Computed values

Task: estimate the r2SCAN result for a (411)-oriented B20FeMg6Rh3 surface in #6.
Answer: surface energy 1.62 J/m²

Task: estimate the r2SCAN+rVV10 result for CuMo2NbSe6 in #10.
Answer: density 6.91 g/cm³, energy above competing phases 39 meV/atom and cohesive energy 4.63 eV/atom

Q: What does r2SCAN+rVV10 give for a (110)-oriented B2CCo2La surface in #139?
A: The work function is 3.23 eV.

Q: What does r2SCAN give for CoPV in #62?
A: The largest atomic moment is 1.23 μB, the magnetisation is 0.00 T, the size of the spin polarisation at Fermi level is 0.00 % and the lead of parallel spins over the best other order is -33 meV per magnetic atom.

Task: estimate the r2SCAN result for a neutral vacancy on the oxygen sublattice (VO) in AlAs2O6 in #173.
Answer: change of the net moment by a vacancy 0.00 μB

Q: What does r2SCAN give for Co3ErSi2 in #74?
A: The formation energy is -0.63 eV per atom.

Task: estimate the HSE06 result for BO3TlZn in #2.
Answer: calculated least direct gap 4.06 eV

Q: What does r2SCAN give for Hg2Pt5Ti in #139?
A: The formation energy is -0.45 eV per atom.